Simulation summary

Calculations on the (100) MgAg7Zn4 surface (space group Cmmm, orthorhombic) with RPBE (remark: on (100), with the saddle 0.90 eV below the gas) yield an activation barrier Ea for dissociating gaseous O2 on the surface, calculated with the RPBE functional of 0.00 eV. With DFT (r2SCAN), we obtain for ScCoAl (space group Amm2, orthorhombic) a ρ of 4.66 g cm⁻³, a formation energy ΔEcp relative to the most competing phases of 30 meV atom⁻¹, a cohesive energy of the solid of 4.55 eV atom⁻¹ and a density of states at the Fermi level of 0.63 per eV per atom. Calculations on Hf on Mo's site in Ba7Sr5Mo4N16 (space group P21) with r²SCAN, against HSE06's band edges yield a donor ionisation energy (EC − ED) of 1.94 eV, an acceptor level above the VBM of 1.13 eV and a trap depth of the deepest defect level, relative to the nearest band edge of 1.26 eV. Calculations on SrAg2SiSe4 (space group I222) with hybrid DFT (HSE06) yield a volume per atom of 25.4 Å³ per atom. Calculations on Mn3Co4Ga (space group Im-3m, cubic) with DFT (r2SCAN) yield a ρ of 8.53 g cm⁻³, a formation energy ΔEcp relative to the most competing phases of 52 meV atom⁻¹, a cohesive energy of the solid of 4.07 eV atom⁻¹ and a density of states at the Fermi level of 0.57 per eV per atom. Calculations on Ag2SnCl6 (space group R-3, rhombohedral) with the RPA on parting layers (on PBEsol's orbitals, with r²SCAN+rVV10's spacing and relaxation) yield a RPA exfoliation energy of 11.3 meV Å⁻². Calculations on TcP3 (space group Pnma, orthorhombic) with hybrid DFT (HSE06) yield a theoretical minimum direct band gap of 0.96 eV and a theoretical E_gap with SO coupling of 0.92 eV. Calculations on the (001) stannite-type CuZn2InSe4 surface with DFT (r2SCAN) yield an E_surf of 0.55 J/m2. With DFT (r2SCAN), we obtain for LiHf4N5 (space group I4/m, tetragonal) a B0 of 245 GPa. With DFT (r2SCAN), we obtain for Sr6La2Bi3Sb3 (space group C2, monoclinic) a magnetic moment per atom of 0.00 μB per atom. With HSEsol, we obtain for Ag2CdSnSe2S2 (space group C2) a theoretical minimum direct band gap of 0.95 eV, a ρ of 5.48 g cm⁻³ and a formation energy ΔEcp relative to the most competing phases of 6 meV atom⁻¹. Calculations on Hf2CdN (space group Cmcm, orthorhombic) with DFT (r2SCAN) yield a B0 of 145 GPa. Calculations on Cd24Zn7MnO32 (space group Cm) with DFT (r2SCAN) yield a shear modulus μ of 20 GPa and an E of 56 GPa. Calculations on Ca3Co16GaO32 (space group P1, triclinic) with r²SCAN+U yield a shear modulus μ of 59 GPa and an E of 150 GPa. With r²SCAN+U+rVV10, we obtain for Bi3Mn2O6Cl (space group P2/c) a maximum magnetic moment on an individual atom of 4.05 Bohr magnetons, a saturation magnetisation μ_0M_s of 0.00 T and a ferromagnetic stabilization energy relative to the lowest competing magnetic order of -24 meV per magnetic atom. Calculations on Ag2S3 (space group Fdd2, orthorhombic) with DFT (r2SCAN) yield a shear modulus μ of 8 GPa and an E of 21 GPa. Calculations on the (10-10) surface of beta-Nb2N (space group P-31m) with DFT (PBEsol) yield an E_surf of 3.05 J/m2. With HSEsol, we obtain for Cu7AuIn8Te16 (space group I-4, tetragonal) a magnetic moment per atom of 0.00 μB per atom. Calculations on OsBe4Cd3Sn8P16 (space group I-4, tetragonal) with DFT (r2SCAN) yield a shear modulus μ of 31 GPa and an E of 81 GPa. Calculations on the (001) Ca2Cu2Ga surface (space group Immm, orthorhombic) with DFT (r2SCAN) yield a r²SCAN adsorption energy of H of -0.547 eV, a *CO adsorption energy ΔE from r2SCAN of -1.18 eV and a difference in adsorption energy (H minus CO) at the r2SCAN level of 0.64 eV. With DFT (PBEsol), we obtain for the (001) HfVGe surface (space group P4/nmm, tetragonal) an E_surf of 2.44 J/m2. With DFT-LDA, we obtain for the (001) Ti5Rh6Al surface (space group Immm, orthorhombic) an E_surf of 2.43 J/m2. Calculations on indium vanadate-I with hybrid DFT (HSE06) yield a theoretical bandgap of 4.53 eV. With r²SCAN, against HSE06's band edges, we obtain for vanadium on the In site in zinc-blende indium(III) phosphide a donor ionisation energy (EC − ED) of 1.27 eV and a trap depth of the deepest defect level, relative to the nearest band edge of 0.08 eV.